Simulation summary

When the F_Se defect in ordered Mg0.75Zn0.25Se (No. 215) is calculated with r2SCAN+rVV10 with HSE06 band edges (remark: further charges may be stable), the luminescence band width at 300 K for capture of a hole by the defect with charge -1 is 0.57 eV.
We ran DD-RSH-CAM on the As_O defect in GaInO4Zn (No. 160) (on the 3a site, fractional coordinates 0, 0, 0.36) (remark: further charges may be stable) and found that its luminescence band width at 300 K for capture of a hole by the defect with charge -1 is 0.54 eV.
When the V_O defect in CaO6Y2Zr (No. 146) (Wyckoff 9b, (x, y, z) = (0.06, 0.67, 0.27)) is calculated with r2SCAN with HSE06 band edges (remark: further charges may be stable), the luminescence band width at 300 K for capture of a hole by the defect with charge +1 is 0.64 eV.
We ran r2SCAN with HSE06 band edges on the Fe_Mg defect in As4CdMgSi2 (No. 82) and found that its luminescence band width at 300 K for capture of a hole by the defect with charge -1 is 0.19 eV.
When the Li_Ca defect in Al2Ca2O9Sn2 (No. 60) is calculated with r2SCAN with HSE06 band edges (remark: further charges may be stable), the photoluminescence linewidth at 300 K for recombination of a conduction-band electron with the defect in charge state 0 is 0.72 eV.
We ran r2SCAN+rVV10 with HSE06 band edges on the V_Zn defect in ordered Mg0.5Zn0.5Se (No. 31) and found that its photoluminescence linewidth at 300 K for recombination of a conduction-band electron with the defect in charge state -1 is 0.39 eV.
We ran r2SCAN with HSE06 band edges on Si on V's site in BiZn2VO6 (P-1) (remark: further charges may be stable) and found that its photoluminescence linewidth at 300 K for recombination of a conduction-band electron with the defect in charge state 0 is 0.54 eV.
We ran r2SCAN with HSE06 band edges on the H_i defect in As2Be (No. 15) (remark: further charges may be stable) and found that its luminescence band width at 300 K for capture of a hole by the defect with charge -1 is 0.24 eV.
When the K_Ba defect in Ba3P2Se8 (No. 14) (site multiplicity 4, Wyckoff letter e, coordinates 0.42 0.52 0.33) is calculated with r2SCAN+rVV10 with HSE06 band edges (remark: further charges may be stable), the photoluminescence linewidth at 300 K for recombination of a conduction-band electron with the defect in charge state 0 is 0.37 eV.
When the Ta_Al defect in Al7BN8 (No. 8) (Wyckoff 4b, (x, y, z) = (0.34, 0.24, 0.17)) is calculated with hybrid DFT (HSE06), the luminescence band width at 300 K for capture of a hole by the defect with charge +1 is 0.68 eV.
When the Fe_Ta defect in GaO5SrTa (No. 15) is calculated with r2SCAN with HSE06 band edges, the photoluminescence linewidth at 300 K for recombination of a conduction-band electron with the defect in charge state -1 is 0.75 eV.
We ran DD-RSH-CAM on the Ba_Sn defect in rutile O2Sn (No. 136) (remark: further charges may be stable) and found that its photoluminescence linewidth at 300 K for recombination of a conduction-band electron with the defect in charge state 0 is 0.70 eV.
We ran r2SCAN+rVV10 with HSE06 band edges on Ho on Ag's site in K2AgAs3Se6 (P21/c) (remark: further charges may be stable) and found that its photoluminescence linewidth at 300 K for recombination of a conduction-band electron with the defect in charge state +2 is 0.41 eV.
We ran r2SCAN with HSE06 band edges on As on Si's site in La2Si2O7 (C2/m) and found that its photoluminescence linewidth at 300 K for recombination of a conduction-band electron with the defect in charge state 0 is 0.87 eV.
We ran r2SCAN with HSE06 band edges on the Ca_Hf defect in polar orthorhombic HfO2 (No. 29) (remark: further charges may be stable) and found that its photoluminescence linewidth at 300 K for recombination of a conduction-band electron with the defect in charge state -1 is 0.66 eV.
We ran DD-RSH-CAM on the V_O defect in La3O6Y (No. 206) (remark: further charges may be stable) and found that its luminescence band width at 300 K for capture of a hole by the defect with charge +1 is 0.57 eV.
When the V_Ca defect in rhombohedral alite (Ca3O5Si) (Wyckoff 9b, (x, y, z) = (0.17, 0.83, 0.78)) is calculated with r2SCAN with HSE06 band edges (remark: The perfect crystal gains by a distortion that a defect or a carrier set off in another calculation, so it is probably unstable at 0 K, and these numbers are for the undistorted form), the photoluminescence linewidth at 300 K for recombination of a conduction-band electron with the defect in charge state -1 is 0.71 eV.
When the Mg_Al defect in Al2GeO6Sr (No. 15) is calculated with r2SCAN with HSE06 band edges, the photoluminescence linewidth at 300 K for recombination of a conduction-band electron with the defect in charge state 0 is 0.82 eV.
When Sn vacancy in Ga4SnS7 (Pc) is calculated with r2SCAN with HSE06 band edges (remark: further charges may be stable), the photoluminescence linewidth at 300 K for recombination of a conduction-band electron with the defect in charge state -1 is 0.41 eV.
We ran r2SCAN+rVV10 with HSE06 band edges on F on S's site in LaPS4 (I41/acd) (site 32g at 0.1 0.11 0.0) (remark: further charges may be stable) and found that its photoluminescence linewidth at 300 K for recombination of a conduction-band electron with the defect in charge state 0 is 0.55 eV.
When the Cl_O defect in O4Sc2Sr (No. 62) (direct coordinates 0.29 0.25 0.84, Wyckoff symbol 4c) is calculated with r2SCAN with HSE06 band edges (remark: further charges may be stable), the luminescence band width at 300 K for capture of a hole by the defect with charge 0 is 0.57 eV.
When the Nb_Zr defect in La2O7Zr2 (No. 12) is calculated with r2SCAN with HSE06 band edges, the luminescence band width at 300 K for capture of a hole by the defect with charge 0 is 0.74 eV.
We ran r2SCAN with HSE06 band edges on the C_N defect in BaN2Si (No. 64) (site multiplicity 8, Wyckoff letter e, coordinates 0.25 0.4 0.25) and found that its photoluminescence linewidth at 300 K for recombination of a conduction-band electron with the defect in charge state 0 is 0.54 eV.
When the Se_i defect in Ca2Se3Sr (No. 164) is calculated with r2SCAN+rVV10 with HSE06 band edges, the photoluminescence linewidth at 300 K for recombination of a conduction-band electron with the defect in charge state +1 is 0.38 eV.
We ran r2SCAN with HSE06 band edges on the Eu_Ca defect in Ca2Li4MgN6Si2 (No. 12) and found that its photoluminescence linewidth at 300 K for recombination of a conduction-band electron with the defect in charge state +1 is 0.52 eV.
When the V_Na defect in MgNa4O6Te (No. 5) (on the 2a site, fractional coordinates 0, 0, 0) is calculated with r2SCAN with HSE06 band edges (remark: further charges may be stable), the photoluminescence linewidth at 300 K for recombination of a conduction-band electron with the defect in charge state 0 is 0.76 eV.
We ran r2SCAN with HSE06 band edges on F on O's site in α-cristobalite GeO2 (P41212) and found that its luminescence band width at 300 K for capture of a hole by the defect with charge -1 is 0.79 eV.
We ran r2SCAN with HSE06 band edges on the O_i defect in CaO3Sn (No. 62) and found that its photoluminescence linewidth at 300 K for recombination of a conduction-band electron with the defect in charge state +1 is 0.63 eV.
We ran r2SCAN with HSE06 band edges on the O_N defect in MgN5O2P3Sr (No. 14) (site multiplicity 4, Wyckoff letter e, coordinates 0.32 0.02 0.7) and found that its luminescence band width at 300 K for capture of a hole by the defect with charge -1 is 0.77 eV.
We ran r2SCAN with HSE06 band edges on the V_O defect in Al2Ca4O11Si2 (No. 5) (direct coordinates 0.22 0.23 0.99, Wyckoff symbol 4c) (remark: further charges may be stable) and found that its luminescence band width at 300 K for capture of a hole by the defect with charge +1 is 0.83 eV.
When the Mg_Al defect in AlBCaO4 (No. 37) is calculated with r2SCAN with HSE06 band edges (remark: further charges may be stable), the photoluminescence linewidth at 300 K for recombination of a conduction-band electron with the defect in charge state 0 is 0.78 eV.
When the N_O defect in rhombohedral FOY is calculated with r2SCAN with HSE06 band edges, the photoluminescence linewidth at 300 K for recombination of a conduction-band electron with the defect in charge state 0 is 0.67 eV.